Simulation summary

1. gas-phase dissociative ionization e⁻ + WCp(CO)2 → W(CO)2⁺ + Cp + 2 e⁻: B2GP-PLYP-D3(BJ)//ωB97X-D3(BJ) (remark: not checked against measurements; a ground state's spin is unsure) Eth (thermochemical, 0 K) 12.43 eV
2. AsGaIn≡As• centre near the interface of Al₂O₃ on As-terminated In₀.₅Ga₀.₅As(001), 1.3 Å into the In0.5Ga0.5As from interface 1, the upper As-terminated (001) face of In0.5Ga0.5As against Al2O3, total charge 0, reaction: As-H + H2O → As-OH + H2: HISS (remark: one path at one site in one model; an end point may not be fully relaxed; more than one step, with one saddle converged; not checked against measurements) forward energy barrier 1.89 eV, reverse activation energy 1.19 eV
3. reaction Ru(dmpd)2* + O* → Ru(dmpd)* + CH3C(CH2)CHC(CH2)(CH3)O* on Ru(10-15), dmpd: 2,4-dimethylpentadienyl: rev-vdW-DF2 (remark: this method missed its lab check; a much lower path may exist; only an estimate, as no saddle converged) Ea relative to separately adsorbed reactants 2.86 eV
4. bare RuAl(110), F atom (bonded to Al and Ru of the surface) of reacted SF4 (split into FS (on Ru), F (on Al) and 2 × F (on Al and Ru)), coverage 1.00 per nm²: PBEsol ΔSCF on r²SCAN+rVV10 geometries (remark: its lab check passed, but had no case like this; other products may be lower) F 1s binding energy (referenced to the Fermi level, calibrated to one measured line) 684.23 eV
5. Zr on S's site in free-standing monolayer 1T-ZrS2: rev-vdW-DF2 (remark: a further charge may be stable) stable charge state at midgap Fermi level 1 e
6. Y₂Si₂O₇ (amorphous), reaction Y-O + H2O → Y-OH + H-O of one molecule with one Y-O bond, one typical site with d(Y–O) = 2.31 Å, CN(attacked Y) = 7 O, CN(leaving O) = 1 Si + 2 Y, angles at O = 87° and 127° to this bond: r²SCAN+rVV10 (remark: a learned potential made the glass; other bonds change too; the attacked bond doesn't fully break) ZPE correction to ΔE_rxn (relative to the separated gas molecule and glass) 0.06 eV
7. SiO2 on Si3N4 (model 2), N atom (bonded to 3 Si at 1.71 to 1.73 Å; 1.7 Å from the defect's centre; 6.2 Å into the amorphous Si3N4 from the interface) at a Si dangling bond (backed by three N) (charge -1; 5.4 Å into the amorphous Si3N4 from the interface) in a stack: PBEsol ΔSCF on HSE06 geometries (remark: atoms' shifts narrowly missed their lab check; one small model of the interface; the defect has rebonded away from its first site) core-hole screening contribution to the N 1s shift with respect to the same atom in the absence of the defect -0.10 eV
8. α-cristobalite SiO₂(101) slab with single (Q3) silanols at a coverage of 4.9 nm⁻², surface O atom (bonded to H and Si, and to Hf of the adsorbate; level with the adsorbate-free surface's top heavy atom) beside the adsorbed product of the step O-Hf(NEtMe)3* + NH3 → O-Hf(NH2)(NEtMe)2* + HNEtMe (earlier: Hf(NEtMe)4 binds at O-H and loses NEtMe as HNEtMe), θ = 0.61 nm⁻²: PBEsol ΔSCF on r²SCAN+rVV10 geometries (remark: its lab check passed, but had no case like this; the product may have lower forms) O 1s BE (vs. E_vac of the adsorbate-free surface, one-point calibration to experiment) 538.86 eV, XPS chemical shift of O 1s from the substrate component 0.91 eV
9. nickel silicide (NiSi) (Pnma, no. 62), V_Si defect: LAK + defect scattering theory (remark: not checked against measurements) direction-averaged residual resistivity per atomic percent in the dilute limit 13.8 μΩ cm per at.%
10. *NH₃ + *F → *NH₂ + *HF on Mo(111): harmonic transition-state theory on r²SCAN+rVV10//rev-vdW-DF2 (remark: the same calculation in rev-vdW-DF2 missed its lab check on barriers) log10 of the reverse rate coefficient in s⁻¹ per surface site at 300 °C, for unit coverages of the reacting species 11.3
11. Sc(CH3C(O)CHC(CH2)O) adsorbed on Al/Sc-terminated Al3Sc(111): RPBE//rev-vdW-DF2 (remark: the same calculation in rev-vdW-DF2 missed its lab check) formation energy w.r.t. Sc(s) + CH₄(g) + H₂O(g) + H₂(g) 4.33 eV
12. Nb(110) with 3.3×10¹⁴ Br/cm² on its terrace, etch step *NbBr + *Br → NbBr2(g) (the Nb is an adatom, and takes Br from the terrace), in-plane supercell area: 1.23 nm2: RPBE//r²SCAN+rVV10 (remark: not checked against measurements) reaction barrier 0.01 eV, reverse activation barrier relative to the adsorbed products 0.13 eV
13. substrate-free cubic CeO₂ film (Fm-3m fluorite phase, (110) orientation, 8 cation layers), 1 NH₃ adsorbed on each surface per 42 Å² cell: r²SCAN+rVV10 (remark: not checked against measurements) effective co-ordination number of cation layer 1, counting inwards from each face and averaging the two 6.0, effective co-ordination number of cation layer 2, counting inwards from each face and averaging the two 7.9, effective co-ordination number of cation layer 3, counting inwards from each face and averaging the two 8.0, effective co-ordination number of cation layer 4, counting inwards from each face and averaging the two 8.0
14. (112̄0) slab in vacuum with 10 cation layers cleaved from bulk wurtzite GaN (space group P6_3mc), clean film held at -2% biaxial lattice strain: r²SCAN+rVV10 (remark: this method missed its lab check) interlayer relaxation between cation layers 1 and 2 relative to the bulk (numbered from the surface, averaged over both faces) -14.1 %, interlayer relaxation between cation layers 2 and 3 relative to the bulk (numbered from the surface, averaged over both faces) 3.7 %, interlayer relaxation between cation layers 3 and 4 relative to the bulk (numbered from the surface, averaged over both faces) -1.2 %, interlayer relaxation between cation layers 4 and 5 relative to the bulk (numbered from the surface, averaged over both faces) 0.4 %, interlayer relaxation between cation layers 5 and 6 relative to the bulk (numbered from the surface, averaged over both faces) -0.4 %
15. InGaZnO4 (R3m) with Y on 25% of the In sites (3.1×10²¹ cm⁻³), crystal with Ga and Zn in separate layers, periodic array of neutral dopants, at the undoped r2SCAN lattice, no spin-orbit coupling: HSE06 on r²SCAN geometries (remark: not checked against measurements) number of free charge carriers in the host bands per impurity atom 0.00, calculated undoped host band gap 2.996 eV, calculated doped-supercell band gap (filled to empty bands, sampled k-points) 3.315 eV
16. aqueous equilibrium [Ce(H2PO4)(H2O)8]³⁺ ⇌ [Ce(H2PO4)(OH)(H2O)6]²⁺ + H2O + H⁺, ligand, in any protonation state: phosphate: LC-ωPBE-D3(BJ)/SMD//B3LYP-D4 with no outer waters and a literature proton hydration energy (remark: the same calculation in ωB97M-V/SMD missed its lab check; the method's mean absolute error on like measurements is 4.1 log units) negative base-10 logarithm of the acid dissociation constant at 25 °C -7.6
17. scandium-doped wurtzite GaN (41.7% of cation sites), (0001)-oriented film at -3% biaxial strain, single Ga₂₈Sc₂₀N₄₈ special quasirandom structure: LDA (remark: not checked against measurements) thickness-mode electromechanical coupling coefficient kt² 2.9 %
18. intermetallic Rb₂Au₃ (Immm, no. 71), r²SCAN geometry, a < b < c setting: LAK areal ballistic conductance for transport normal to the (111) plane 0.290 ×10¹⁵ S/m²
19. WF₆(g) + 3 H₂(g) → W(s) + 6 HF(g): RPBE//rev-vdW-DF2 (remark: this method missed its lab check, putting depositions too far uphill) reaction energy from total electronic energies 2.48 eV, Gibbs reaction energy at 200 °C, all gases at 1 bar each 1.27 eV, Gibbs reaction energy at 300 °C, all gases at 1 bar each 0.95 eV, Gibbs reaction energy at 400 °C, all gases at 1 bar each 0.62 eV
20. AlClI₃ adsorbed on the (110) facet of Al₃Ta with Al as the terminating layer: rev-vdW-DF2 (remark: this method missed its lab check; a bond is so stretched that an adsorbate may be little more than its pieces) formation energy w.r.t. Al(s) + HCl(g) + HI(g) + H₂(g) -6.42 eV
21. lead zirconium titanium oxide (Pb₂ZrTiO₆) (R3m, no. 160), Cᵢ defect: r²SCAN with HSE06 band edges (remark: a lower state may be missing; a further charge may be stable) highest stable charge state 4 e, lowest stable defect charge state -2 e
22. Cl atom loss from gaseous MoOClBr to form MoOBr: r²SCAN-D4//ωB97X-D3(BJ) (remark: not checked against measurements) bond dissociation energy at 0 K 4.46 eV
23. V_OH defect (one H inside an O vacancy) in amorphous In₂O₃, EF = EC, with ½O₂ and ½H₂ as reference states: r2SCAN (remark: a learned potential made the glass; not checked against measurements) σ of the defect formation energy E^f over all sampled sites for q = +1 0.31 eV
24. reaction CH₂F(g) + e⁻ → CH₂⁻(g) + F(g): B2GP-PLYP-D3(BJ)//ωB97X-D3(BJ) (remark: not checked against measurements) Eth (thermochemical, 0 K) 4.53 eV
25. hydroxylated (1̄11) surface of monoclinic HfO₂ with 2.3 terminal OH/nm² and 2.3 bridging OH/nm², band of the O-H stretch of OH bonded to two Hf (one mode per cell) at the reacting site after the step O-H* + HfBr4 → O-HfBr3* + HBr, slab model with a cell area of 1.3 nm²: rev-vdW-DF2 (remark: such values missed their lab check in r2SCAN+rVV10; the product may have lower forms) harmonic frequency ω 3650 cm^-1
26. SiH₄ on Si-terminated C54 TiSi₂(111) with 10.3 preadsorbed Cl atoms per nm², periodic surface cell of 1.36 square nanometres: RPBE//rev-vdW-DF2 (remark: the same calculation in rev-vdW-DF2 missed its lab check on clean surfaces; the surface itself rearranges; the layer rearranges into a lower form than its reference; the layer has a lower arrangement that the search missed; may include a further rebuilding of the surface) E_ads (negative if bound) 0.10 eV
27. *CCH₂CHC + *O → *CCHCHC + *OH on Ir(211): optB88-vdW//rev-vdW-DF2 (remark: not checked against measurements) energy of reaction with all species adsorbed separately 0.11 eV
28. an O vacancy near the interface of amorphous Al2O3 on amorphous InGa3Zn2O8, 5.0 Å into the amorphous InGa3Zn2O8 from interface 1, at a site bonded to 2 Ga + 2 Zn: HSE06 (remark: one site in one model; one charge is only metastable; the glass itself may hold the carrier; includes a wider rearrangement of the stack; not converged with the cell's size; a lower structure may be missing; this method missed its lab check) (+2/+1) charge transition level above the VBM of amorphous InGa₃Zn₂O₈ 3.02 eV, depth of the (+2/+1) defect level below the conduction band edge of amorphous InGa₃Zn₂O₈ -0.16 eV, (+2/+1) charge transition level above the VBM of amorphous Al₂O₃ 2.79 eV, depth of the (+2/+1) defect level below the conduction band edge of amorphous Al₂O₃ 2.65 eV
29. diffusion of the Al interstitial or interstitialcy in bulk diamond-cubic Si, defect charge +1: PBEsol (remark: not checked against measurements; no finite-size charge correction; not relaxed in its magnetic state) E_mig 1.17 eV
30. gas-phase reaction Ge(SiMe3)Cl3 → GeCl3 + SiMe3: a collision-limit estimate on CCSD(T)//PBE0-D3(BJ) (remark: not checked against measurements) log10 of the upper limit to the high-pressure-limit rate constant (s⁻¹) at 200 °C -17.7, log10 of the upper limit to the high-pressure-limit rate constant (s⁻¹) at 300 °C -11.2, log10 of the upper limit to the high-pressure-limit rate constant (s⁻¹) at 400 °C -6.6
31. zinc indium gallium oxide (ZnInGaO₄) (R3m, no. 160), Ge_Ga defect, ordered approximant, +1 charged defect, excl. free-carrier scattering, directional avg.: r²SCAN + T-matrix and Boltzmann transport (remark: this method missed its lab check on dopants that give free carriers; the defect's scattering is probably a little low; the real, disordered material conducts heat much less well) critical defect density nc for a 10% loss of lattice thermal conductivity (LTC) at room temperature 6.5e+20 per cm³
32. wurtzite AlN, (V_Al + Ge_Al) complex, most stable configuration of each charge state: HSE06 (remark: not checked against measurements) lowest diagonal component of the elastic dipole tensor in its principal axes, for charge state -1 and a Fermi level at the valence band edge (positive if it swells the crystal) -4.2 eV, intermediate principal value of the force dipole tensor (elastic dipole, positive for dilation of the crystal) in the -1 charge state, EF at the valence band top 11.1 eV, maximum principal elastic dipole, charge -1, EF − E_VBM = 0 (positive for expansion) 11.3 eV